Calculated properties

silver tetraiodocadmate [I-42m, tetragonal], (100) biaxial strain, ε_∥ = +2.4%, ε_⊥ = 0 by vdW-DF-cx => calculated E_gap 1.7 eV
Sc5AlN6 [Pmmm] by PET-OMAD-S (machine-learned potential) => V/N 11 A^3/atom
Mg5S4Te [I-4m2, tetragonal], +0.75% (001) biaxial strain by HSE06 => lowest Γ-point phonon frequency excluding acoustic modes (imaginary reported as negative) 54.81 1/cm
Na3Sr3AsSb2 [P-62m, hexagonal] by HSE06 => lowest Γ-point phonon frequency excluding acoustic modes (imaginary reported as negative) 84.02 1/cm
dihafnium sulfide [P6_3/mmc, hexagonal], +2.4% (10-10) biaxial strain by MACE-MPA-0 (machine-learned potential) => lowest Γ-point phonon frequency excluding acoustic modes (imaginary reported as negative) 55.49 1/cm
NbW2Mo [F-43m, cubic] by HSE06 (remark: without LO-TO splitting) => highest Γ-point phonon frequency 259 1/cm
Cd2Sn2P3Sb [C2, monoclinic] by r2SCAN => lowest Γ-point phonon frequency excluding acoustic modes (imaginary reported as negative) 50.73 1/cm
Al3P2As [P3m1, trigonal], at 3 GPa by r2SCAN => V/N 21 A^3/atom
Zr2SSeTe2 [P3m1, trigonal], uniaxial strain ε = -1% along [11-20] by r²SCAN+D3(BJ) => average transverse strain 0.215 %
zinc-blende cadmium(II) selenide, +2% (110) biaxial strain by GLLB-SC => calculated E_gap 1.2 eV; vs measured: unstrained CdSe (sphalerite, F-43m): band gap 1.7 eV (300 K, direct)
Sc2AgSn [Fm-3m, cubic] by vdW-DF-cx => formation enthalpy -0.5 eV per atom
HfZrMoRh [P4mm, tetragonal] by PBEsol => V/N 17 A^3/atom
BaSrScNbO6 [Cm, monoclinic], (001) biaxial strain, ε_∥ = +1%, ε_⊥ = 0 by evGW@r²SCAN => calculated minimum direct band gap 5.228 eV
Mg2Pb4S5Se [Pmm2, orthorhombic] by BEEF-vdW => V/N 25 A^3/atom
Co4Ni4AsP3 [I4mm, tetragonal] by vdW-DF2 => ΔE_mix vs. P4/nmm CoNiP and P4/nmm CoNiAs 8.013 meV atom⁻¹
Mg2GeSe4 [Fd-3m, cubic], at 4.5 GPa by PBE0 => calculated minimum direct band gap 1.023 eV; vs measured: Mg2GeSe4 (orthorhombic, Pnma) at ambient pressure: band gap 2.02 eV (single crystal)
Sr4SeTe2S [Cmmm] by r²SCAN+rVV10 => calculated E_gap 2.3 eV
CaYCd2 [Fm-3m, cubic] by r2SCAN => electron-phonon interaction constant lambda 0.349, electronic mean free path at T = 300 K 7.634 nm
Ba2MgF6 [I4/mmm, tetragonal] by r2SCAN (remark: without LO-TO splitting) => highest Γ-point phonon frequency 552 1/cm
BaCaAu2Zn2 [P-3m1] by MS-B86bl => formation enthalpy -0.6 eV per atom
NaCO3 [R-3c, rhombohedral] by r2SCAN => V/N 12 A^3/atom
Cd4SSeTe2 [R3m, rhombohedral] by rMS-RPBEl (remark: doubtful: it includes the strain energy of another functional's geometry) => formation enthalpy -0.5 eV per atom
Cu2MgGeSe4 [I-42m] by HSE06 => electron effective mass m* 0.15 mₑ
BiSeO [I4/mmm, tetragonal], uniaxial strain ε = +1% along [001] by PBEsol => lowest Γ-point phonon frequency excluding acoustic modes (imaginary reported as negative) 53.53 1/cm, direction-averaged lattice contribution to the thermal conductivity at 300 K 2.959 W m-1 K-1, phonon thermal conductivity perpendicular to the c-axis at 300 K 3.635 W m-1 K-1, lattice thermal conductivity parallel to c (300 K) 1.608 W m-1 K-1, direction-averaged lattice contribution to the thermal conductivity at 300 K with every element isotopically pure 2.976 W m-1 K-1